{"compound": "LiP", "space_group": "P21/c", "method": "r2SCAN", "highest phonon frequency [cm-1]": 436, "highest longitudinal phonon frequency at gamma [cm-1]": 432, "mean phonon frequency [cm-1]": 264, "Debye temperature of the mean phonon frequency [K]": 506, "widest phonon gap [cm-1]": 0, "zero point energy [meV/atom]": 49.1}
{"compound": "MgB4O7", "space_group": "#63", "method": "r2SCAN", "highest phonon frequency [cm-1]": 1359, "highest longitudinal phonon frequency at gamma [cm-1]": 1359, "mean phonon frequency [cm-1]": 670, "Debye temperature of the mean phonon frequency [K]": 1285, "widest phonon gap [cm-1]": 0, "zero point energy [meV/atom]": 124.6}
{"compound": "Pd3In", "space_group": "Pm-3m", "method": "r2SCAN", "highest phonon frequency [cm-1]": 206, "mean phonon frequency [cm-1]": 126, "Debye temperature of the mean phonon frequency [K]": 242, "widest phonon gap [cm-1]": 0, "zero point energy [meV/atom]": 23.4, "isochoric specific heat at 298 K [J/(g K)]": 0.222}
{"compound": "La2OSeF2", "space_group": "R-3m", "method": "r2SCAN", "highest phonon frequency [cm-1]": 536, "highest longitudinal phonon frequency at gamma [cm-1]": 536, "mean phonon frequency [cm-1]": 211, "Debye temperature of the mean phonon frequency [K]": 405, "widest phonon gap [cm-1]": 9, "zero point energy [meV/atom]": 39.2}
{"compound": "Hf4C3", "space_group": "#166", "method": "r2SCAN", "highest phonon frequency [cm-1]": 678, "mean phonon frequency [cm-1]": 328, "Debye temperature of the mean phonon frequency [K]": 628, "widest phonon gap [cm-1]": 201, "zero point energy [meV/atom]": 60.9, "isochoric specific heat at 298 K [J/(g K)]": 0.183}
{"compound": "Nb2Ir2GaSb", "space_group": "#122", "method": "r2SCAN", "highest phonon frequency [cm-1]": 263, "highest longitudinal phonon frequency at gamma [cm-1]": 263, "mean phonon frequency [cm-1]": 172, "Debye temperature of the mean phonon frequency [K]": 330, "widest phonon gap [cm-1]": 0, "zero point energy [meV/atom]": 32.0}
{"compound": "Ca2ScVO6", "space_group": "#14", "method": "r2SCAN", "highest phonon frequency [cm-1]": 789, "mean phonon frequency [cm-1]": 342, "Debye temperature of the mean phonon frequency [K]": 655, "widest phonon gap [cm-1]": 139, "zero point energy [meV/atom]": 63.5, "isochoric specific heat at 298 K [J/(g K)]": 0.719}
{"compound": "BaIn4F12", "space_group": "#229", "method": "r2SCAN", "remark": "has imaginary modes; may be too low, without LO-TO splitting", "highest phonon frequency [cm-1]": 414}
{"compound": "stillwellite-type BaBAsO5", "method": "r2SCAN", "highest phonon frequency [cm-1]": 1127, "highest longitudinal phonon frequency at gamma [cm-1]": 1120, "mean phonon frequency [cm-1]": 458, "Debye temperature of the mean phonon frequency [K]": 880, "widest phonon gap [cm-1]": 35, "zero point energy [meV/atom]": 85.3}
{"compound": "CuAlTiS4", "space_group": "Imma", "method": "r2SCAN", "remark": "may be too low, without LO-TO splitting", "highest phonon frequency [cm-1]": 434}
{"compound": "Rb2Ti(IO3)6", "space_group": "#148", "method": "r2SCAN", "highest phonon frequency [cm-1]": 851, "mean phonon frequency [cm-1]": 328, "Debye temperature of the mean phonon frequency [K]": 629, "widest phonon gap [cm-1]": 132, "zero point energy [meV/atom]": 61.0, "isochoric specific heat at 298 K [J/(g K)]": 0.416}
{"compound": "MnInAlTe4", "space_group": "#82", "method": "r2SCAN+rVV10", "highest phonon frequency [cm-1]": 327, "highest longitudinal phonon frequency at gamma [cm-1]": 324, "mean phonon frequency [cm-1]": 136, "Debye temperature of the mean phonon frequency [K]": 260, "widest phonon gap [cm-1]": 58, "zero point energy [meV/atom]": 25.2}
{"compound": "YZn5", "space_group": "#191", "method": "r2SCAN", "highest phonon frequency [cm-1]": 270, "mean phonon frequency [cm-1]": 141, "Debye temperature of the mean phonon frequency [K]": 270, "widest phonon gap [cm-1]": 0, "zero point energy [meV/atom]": 26.1, "isochoric specific heat at 298 K [J/(g K)]": 0.345}
{"compound": "layered perovskite BaLa2In2O7", "method": "r2SCAN", "highest phonon frequency [cm-1]": 673, "mean phonon frequency [cm-1]": 263, "Debye temperature of the mean phonon frequency [K]": 505, "widest phonon gap [cm-1]": 0, "zero point energy [meV/atom]": 48.9, "isochoric specific heat at 298 K [J/(g K)]": 0.337}
{"compound": "Sr2ZnAsN", "space_group": "#11", "method": "r2SCAN", "highest phonon frequency [cm-1]": 643, "highest longitudinal phonon frequency at gamma [cm-1]": 643, "mean phonon frequency [cm-1]": 186, "Debye temperature of the mean phonon frequency [K]": 357, "widest phonon gap [cm-1]": 211, "zero point energy [meV/atom]": 34.7}
{"compound": "Ag2Al2SeS3", "space_group": "#5", "method": "r2SCAN", "highest phonon frequency [cm-1]": 486, "highest longitudinal phonon frequency at gamma [cm-1]": 486, "mean phonon frequency [cm-1]": 215, "Debye temperature of the mean phonon frequency [K]": 412, "widest phonon gap [cm-1]": 53, "zero point energy [meV/atom]": 39.9}
{"compound": "Nb3Si", "space_group": "#82", "method": "r2SCAN", "highest phonon frequency [cm-1]": 403, "mean phonon frequency [cm-1]": 210, "Debye temperature of the mean phonon frequency [K]": 403, "widest phonon gap [cm-1]": 89, "zero point energy [meV/atom]": 39.1, "isochoric specific heat at 298 K [J/(g K)]": 0.294, "observed": "Nb3Si (A15, Pm-3n): Debye temperature = 310 K"}
{"compound": "NdCoSi3", "space_group": "#107", "method": "r2SCAN", "highest phonon frequency [cm-1]": 390, "mean phonon frequency [cm-1]": 235, "Debye temperature of the mean phonon frequency [K]": 450, "widest phonon gap [cm-1]": 18, "zero point energy [meV/atom]": 43.7, "isochoric specific heat at 298 K [J/(g K)]": 0.385}
{"compound": "monoclinic NdAl3(BO3)4", "space_group": "#15", "method": "r2SCAN", "highest phonon frequency [cm-1]": 1487, "highest longitudinal phonon frequency at gamma [cm-1]": 1487, "mean phonon frequency [cm-1]": 580, "Debye temperature of the mean phonon frequency [K]": 1114, "widest phonon gap [cm-1]": 171, "zero point energy [meV/atom]": 108.0}
{"compound": "Na2ZnSiO4", "space_group": "#33", "method": "r2SCAN", "highest phonon frequency [cm-1]": 997, "highest longitudinal phonon frequency at gamma [cm-1]": 997, "mean phonon frequency [cm-1]": 383, "Debye temperature of the mean phonon frequency [K]": 735, "widest phonon gap [cm-1]": 260, "zero point energy [meV/atom]": 71.3}
{"compound": "SrAs2O4", "space_group": "#5", "method": "r2SCAN+rVV10", "highest phonon frequency [cm-1]": 825, "highest longitudinal phonon frequency at gamma [cm-1]": 825}
{"compound": "AgBS2", "space_group": "#122", "method": "r2SCAN", "highest phonon frequency [cm-1]": 688, "highest longitudinal phonon frequency at gamma [cm-1]": 681, "mean phonon frequency [cm-1]": 303, "Debye temperature of the mean phonon frequency [K]": 580, "widest phonon gap [cm-1]": 83, "zero point energy [meV/atom]": 56.3}
{"compound": "monoclinic As2Se3", "space_group": "P21/c", "method": "r2SCAN+rVV10", "highest phonon frequency [cm-1]": 282, "mean phonon frequency [cm-1]": 146, "Debye temperature of the mean phonon frequency [K]": 280, "widest phonon gap [cm-1]": 46, "zero point energy [meV/atom]": 27.2, "isochoric specific heat at 298 K [J/(g K)]": 0.306, "observed": "As2Se3 (amorphous): Debye temperature = 144 K (low-temperature limit)"}
{"compound": "Na2BeSe2", "space_group": "Ibam", "method": "r2SCAN", "highest phonon frequency [cm-1]": 513, "mean phonon frequency [cm-1]": 194, "Debye temperature of the mean phonon frequency [K]": 373, "widest phonon gap [cm-1]": 151, "zero point energy [meV/atom]": 36.1, "isochoric specific heat at 298 K [J/(g K)]": 0.533}
{"compound": "AgAlGeO4", "space_group": "#82", "method": "r2SCAN", "highest phonon frequency [cm-1]": 924, "highest longitudinal phonon frequency at gamma [cm-1]": 924, "mean phonon frequency [cm-1]": 394, "Debye temperature of the mean phonon frequency [K]": 756, "widest phonon gap [cm-1]": 191, "zero point energy [meV/atom]": 73.3}
{"compound": "Ca2ZrWO6", "space_group": "#14", "method": "r2SCAN+U", "highest phonon frequency [cm-1]": 778, "mean phonon frequency [cm-1]": 327, "Debye temperature of the mean phonon frequency [K]": 627, "widest phonon gap [cm-1]": 75, "zero point energy [meV/atom]": 60.7, "isochoric specific heat at 298 K [J/(g K)]": 0.441}
{"compound": "Y4RuCd", "space_group": "#216", "method": "r2SCAN", "highest phonon frequency [cm-1]": 188, "mean phonon frequency [cm-1]": 108, "Debye temperature of the mean phonon frequency [K]": 208, "widest phonon gap [cm-1]": 8, "zero point energy [meV/atom]": 20.1, "isochoric specific heat at 298 K [J/(g K)]": 0.256}
{"compound": "Mg(HSeO3)2", "space_group": "#14", "method": "r2SCAN", "highest phonon frequency [cm-1]": 3046, "highest longitudinal phonon frequency at gamma [cm-1]": 3046, "mean phonon frequency [cm-1]": 603, "Debye temperature of the mean phonon frequency [K]": 1157, "widest phonon gap [cm-1]": 1571, "zero point energy [meV/atom]": 112.1}
{"compound": "Li2B6O9F2", "space_group": "#9", "method": "r2SCAN", "highest phonon frequency [cm-1]": 1576, "highest longitudinal phonon frequency at gamma [cm-1]": 1576, "mean phonon frequency [cm-1]": 638, "Debye temperature of the mean phonon frequency [K]": 1223, "widest phonon gap [cm-1]": 63, "zero point energy [meV/atom]": 118.6}
{"compound": "PdGeSe3", "space_group": "#12", "method": "r2SCAN+rVV10", "highest phonon frequency [cm-1]": 312, "mean phonon frequency [cm-1]": 163, "Debye temperature of the mean phonon frequency [K]": 314, "widest phonon gap [cm-1]": 11, "zero point energy [meV/atom]": 30.4, "isochoric specific heat at 298 K [J/(g K)]": 0.281}
{"compound": "Ca2NbWO6", "space_group": "#14", "method": "r2SCAN+U", "highest phonon frequency [cm-1]": 752, "mean phonon frequency [cm-1]": 331, "Debye temperature of the mean phonon frequency [K]": 635, "widest phonon gap [cm-1]": 62, "zero point energy [meV/atom]": 61.6, "isochoric specific heat at 298 K [J/(g K)]": 0.437}
{"compound": "PbGe(PO4)2", "space_group": "#15", "method": "r2SCAN", "highest phonon frequency [cm-1]": 1218, "highest longitudinal phonon frequency at gamma [cm-1]": 1218, "mean phonon frequency [cm-1]": 487, "Debye temperature of the mean phonon frequency [K]": 934, "widest phonon gap [cm-1]": 236, "zero point energy [meV/atom]": 90.6}